First-principles data

At the HSE06 on r2SCAN geometries level, an O atom (bonded to 1 Ga and 2 Zn; 3.58 Å from the defect) at an O vacancy holding two H (charge +2; as one H on metal and a hydroxyl; the missing O was bonded to 2 In and 1 Ga; nearest metals Ga at 1.9 Å, In at 2.1 Å, In at 2.2 Å, Ga at 3.2 Å and Ga at 3.2 Å) in amorphous In-Ga-Zn-O (In:Ga:Zn = 1:3:2) (remark: such values missed their lab check; a learned potential made the glass) shows an electric quadrupole coupling constant C_Q of the O-17 nucleus of 5.53 MHz.
At the r2SCAN+rVV10 level, the reaction Hf(NMe2)4 → Hf(NMe2)3* + NMe2* (Hf(NMe2)4 = tetrakis(dimethylamido)hafnium) at a full inhibitor layer of butylphosphonic acid (bound by BuPO3H2 → PC4H10O3* + H*; 3.8 per nm²) on clean C54-TiSi₂(001) (1.57 nm² of surface per supercell) (remark: not checked against measurements; other bonds change too; the slab has a lower form) shows a reaction energy from the separated reactants to the adsorbed products of -1.44 eV.